Within HSE06 ΔSCF on r2SCAN geometries, an In atom (neighbours O at 2.11, 2.12, 2.12 and 2.13 Å; H at 2.05 Å; nearest metal In at 3.27 Å; 2.05 Å from the defect) at interstitial H (charge -1; as H on metal; nearest metals In at 2.0 Å, In at 2.1 Å, In at 2.4 Å, In at 2.8 Å and In at 3.3 Å) in glassy In$_{2}$O$_{3}$ (remark: not checked against measurements; a learned potential made the glass; usually not the lowest form at this charge; without the cell's charged background, about 0.2 eV higher per unit of positive charge) is found to have a core-level In 3d binding-energy shift (relative to its element's mean in the defect-free film) of 0.32 eV.
An In atom (bonded to 5 O at 2.11 to 2.38 Å; 4.4 Å from the defect's centre; 0.7 Å into the amorphous Al2O3 from the interface) at an O vacancy with added H (charge +3; 3.4 Å into the amorphous Al2O3 from the interface) in a stack of amorphous Al$_{2}$O$_{3}$/amorphous InGaZnO$_{4}$ heterostructure was studied in PBEsol ΔSCF on HSE06 geometries (remark: atoms' shifts narrowly missed their lab check; one small model of the interface; includes a wider rearrangement of the stack; atoms move off their sites; the passivant doesn't stay bonded at the defect), where its core-level In 3d binding-energy shift (relative to the same atom without the defect) equals 0.68 eV, its initial-state part of the In 3d shift (relative to the same atom without the defect) equals 0.70 eV and its final-state (screening) part of the In 3d shift (relative to the same atom without the defect) equals -0.02 eV.